{"formula": "tetragonal AlSc2N3", "sg": "No. 139", "case": "pressure: 1.5 GPa", "xc": "PET-MAD-S 1.6+D3(BJ) (machine-learned potential)", "remark": "without LO-TO splitting", "highest-frequency Γ mode without LO–TO splitting [cm⁻¹]": 747}
{"formula": "TiGe3C4", "sg": "R3m", "case": "on the lattice of TiSi3C4", "xc": "HSE06", "computed E_g^dir [eV]": 2.549}
{"formula": "tetragonal Cu8Ru", "sg": "No. 139", "xc": "GFN1-xTB (tight binding)", "remark": "without LO-TO splitting", "highest-frequency Γ mode without LO–TO splitting [cm⁻¹]": 146}
{"formula": "tetragonal ZrHfSi2O8", "sg": "No. 82", "case": "under biaxial strain of +2.4% in the (001) plane", "xc": "PET-OMat-S (machine-learned potential)", "volume [Å³ per atom]": 10.2}
{"formula": "wolframite-type TaGaO4", "case": "+0.5% uniaxial strain parallel to [100]", "xc": "MACE-MPA-0 (machine-learned potential)", "volume [Å³ per atom]": 11.0}
{"formula": "tetragonal SnCu8Si", "sg": "No. 83", "xc": "r²SCAN", "remark": "doubtful", "average DOS within approximately ±0.4 eV of the Fermi level [states/eV per atom]": 0.244}
{"formula": "Al5AsSb4", "sg": "I-4", "case": "at 0.5 GPa", "xc": "r²SCAN", "computed band gap E_g [eV]": 1.51}
{"formula": "tetragonal ZnCu2Au", "sg": "No. 119", "xc": "HISS", "computed band gap E_g [eV]": 0.00}
{"formula": "orthorhombic AgLuSrS3", "sg": "No. 63", "xc": "r2SCAN+D4", "average electronic part of the relative permittivity": 5.867, "polarization-averaged long-wavelength refractive index": 2.422}
{"formula": "rhombohedral PbHgF6", "sg": "No. 148", "xc": "r²SCAN", "remark": "doubtful: two programs disagree under PBEsol", "a [Å]": 5.296, "cell parameter along the c axis [Å]": 15.80}
{"formula": "Ca4AsP11", "sg": "P1", "case": "+2% biaxial strain in the (100) plane, other dimensions held", "xc": "PBEsol", "computed band gap E_g [eV]": 0.89}
{"formula": "rhombohedral CoLaH6", "sg": "No. 166", "xc": "GAM", "remark": "without LO-TO splitting", "highest-frequency Γ mode without LO–TO splitting [cm⁻¹]": 1808}
{"formula": "orthorhombic ZnCdTe2", "sg": "No. 25", "xc": "PET-OMat-S (machine-learned potential)", "frequency of the lowest Γ-point optical mode (negative values denote imaginary frequencies) [cm⁻¹]": 28.76}
{"formula": "CoGa2", "sg": "P4/mmm", "case": "+1% biaxial strain in the (110) plane", "xc": "r2SCAN+rVV10", "average DOS within approximately ±0.2 eV of the Fermi level [states/eV per atom]": 0.509, "average electron speed at the Fermi level [10⁵ m/s]": 5.564, "unscreened plasma energy averaged over polarisation directions [eV]": 5.944, "mean ρ_0 × λ over crystal directions [10⁻¹⁶ Ω m²]": 9.331, "E(ε) − E(0) [meV/atom]": 2.232, "mean biaxial stress (tension positive) [GPa]": 2.434}
{"formula": "tetragonal NiIr", "sg": "No. 123", "case": "using the IrRh cell parameters", "xc": "r2SCAN+rVV10", "net magnetic moment μ [μB per atom]": 0.88}
{"formula": "orthorhombic InAg4La", "sg": "No. 65", "xc": "HSE06", "average DOS within approximately ±0.2 eV of the Fermi level [states/eV per atom]": 0.391, "Voigt–Reuss–Hill shear modulus [GPa]": 31.94, "VRH Young's modulus [GPa]": 83.69, "ν_VRH": 0.310, "longitudinal sound speed in the polycrystalline material [km s⁻¹]": 3.695, "transverse sound velocity v_t of the polycrystalline aggregate [km s⁻¹]": 1.939}
{"formula": "tetragonal AlMg3N3", "sg": "No. 123", "xc": "PBEsol", "frequency of the lowest Γ-point optical mode (negative values denote imaginary frequencies) [cm⁻¹]": 137.6}
{"formula": "tetragonal Pd2YLa", "sg": "No. 123", "xc": "PBEsol", "computed band gap E_g [eV]": 0.00}
{"formula": "trigonal Ga3P2As", "sg": "No. 156", "case": "under biaxial strain of +1.5% in the (0001) plane", "xc": "GFN1-xTB (tight binding)", "volume [Å³ per atom]": 23.5}
{"formula": "SnClBr3", "sg": "Cc", "xc": "PBEsol", "remark": "doubtful: it includes the strain energy of another functional's geometry", "E_f [eV atom⁻¹]": -0.78}
{"formula": "tetragonal InZn2AgO4", "sg": "No. 121", "xc": "SCAN+rVV10", "volume [Å³ per atom]": 13.6}
{"formula": "Na4RaP2", "sg": "R-3m", "xc": "r2SCAN+D3(BJ)+SOC", "computed E_g^dir [eV]": 1.300}
{"formula": "orthorhombic InGa2NAs2", "sg": "No. 44", "xc": "HSEsol+SOC", "volume [Å³ per atom]": 19.4}
{"formula": "trigonal ZnBa2F6", "sg": "No. 164", "xc": "SevenNet-0+D3(BJ) (machine-learned potential)", "volume [Å³ per atom]": 15.0}